We ran BEEF-vdW on Zr4Nb2C3N3 [No. 12] and found that its density of states within about 0.4 eV of the Fermi level is 0.268 states/eV per atom. When Ni substituting for Ir in IrPt3 [Pm-3m] (1 in 8) is calculated with WC, the density of states within about 0.4 eV of the Fermi level is 1.469 states/eV per atom. We ran PBEsol+SOC on an As substitutional on Si (next to 4 C) in disilicon carbide [No. 119] (1 out of 20) and found that its density of states within about 0.4 eV of the Fermi level is 0.220 states/eV per atom. When a Ge substitutional on Si in WSi [No. 129] (1 out of 16) is calculated with HSE06 hybrid DFT, the density of states within about 0.4 eV of the Fermi level is 0.215 states/eV per atom. We ran DFT-LDA on RuCo5Cu2 [No. 187] and found that its density of states within about 0.4 eV of the Fermi level is 1.124 states/eV per atom, its spin polarisation near the Fermi level is -28.91 % and its largest spin moment on one atom is 1.543 μB. We ran GGA-PBEsol on YGeBi [No. 63] (remark: doubtful) and found that its density of states within about 0.4 eV of the Fermi level is 0.366 states/eV per atom. When the neutral W vacancy (3-fold site) in TaNbW2C3 [No. 160] (periodic cell with 28 atoms) is calculated with HSE06 hybrid DFT, the density of states within about 0.4 eV of the Fermi level is 0.293 states/eV per atom. When the neutral Co vacancy in RuCo2PtAl4 [No. 65] (periodic cell with 32 atoms) is calculated with GGA-PBEsol, the density of states within about 0.4 eV of the Fermi level is 0.332 states/eV per atom, the spin polarisation near the Fermi level is 0.39 %, the net spin moment of the cell is 0.477 μB and the largest spin moment on one atom is 0.164 μB. When Au substituting for Ni (site 2 of 2) in CoNi3Al4 [Pmmm] (1 in 12) is calculated with GGA-PBEsol, the density of states within about 0.4 eV of the Fermi level is 0.485 states/eV per atom, the spin polarisation near the Fermi level is 0.03 %, the net spin moment of the cell is 0.763 μB and the largest spin moment on one atom is 0.188 μB. When the neutral Ni vacancy in Sr2NiGe2 [No. 12] (periodic cell with 30 atoms) is calculated with SOGGA11, the density of states within about 0.4 eV of the Fermi level is 0.585 states/eV per atom. We ran GGA-PBEsol on Sc4Nb6Ge5As [Cm] (close pair) and found that its density of states within about 0.4 eV of the Fermi level is 0.543 states/eV per atom and its interaction energy of the pair (negative for attraction) is -0.160 eV. We ran DFT-LDA on neutral B at an interstitial site in Hf5IrNi2 [No. 69] (periodic cell with 32 atoms) and found that its density of states within about 0.4 eV of the Fermi level is 0.917 states/eV per atom. When Ti6Al2PN [C2/m] is calculated with r²SCAN+D3(BJ), the density of states within about 0.4 eV of the Fermi level is 0.618 states/eV per atom. When an Ag substitutional on Au (next to 4 Al and 9 Au) in Au7Al5 [No. 12] (1 out of 21) is calculated with GGA-PBEsol, the density of states within about 0.4 eV of the Fermi level is 0.260 states/eV per atom. When In substituting for Zn (next to 12 Zn) in TaZn7 [Fm-3m] (1 in 28) is calculated with r²SCAN+SOC, the density of states within about 0.4 eV of the Fermi level is 0.292 states/eV per atom. When La4PSbAs2 [No. 65] is calculated with GGA-PBEsol, the density of states within about 0.4 eV of the Fermi level is 0.214 states/eV per atom and the energy of mixing from La4PAs3 and La4PSb3 in the Cmmm structure is 4.531 meV/atom.